Calculated properties

Compound  Case  Functional  Remark  Result
GeS2 (amorphous)  reaction Ge-S + H2S → Ge-SH + H-S of one molecule with one Ge-S bond, for one representative 2.26 Å Ge–S bond, attacked Ge coordinated by 4 S, leaving S by 2 Ge, Ge–S–Ge angle 82°  PBE0-D3(BJ) on r2SCAN+rVV10 geometries  a learned potential made the glass  calculated gap of the cell at Γ (before the molecule comes) 3.29 eV; calculated gap of the cell at Γ (with the molecule beside it, before it reacts) 3.29 eV; calculated gap of the cell at Γ (at the transition state) 3.32 eV; calculated gap of the cell at Γ (in the product) 3.32 eV
As2Se3 (amorphous)  reaction As-Se + HF → As-F + H-Se of one molecule with one As-Se bond, for one representative 2.4 Å As–Se bond, attacked As coordinated by 3 Se, leaving Se by 2 As, As–Se–As angle 100°  PBE0-D3(BJ) on r2SCAN+rVV10 geometries  a learned potential made the glass; the highest of 2 saddles  calculated gap of the cell at Γ (at the transition state) 2.46 eV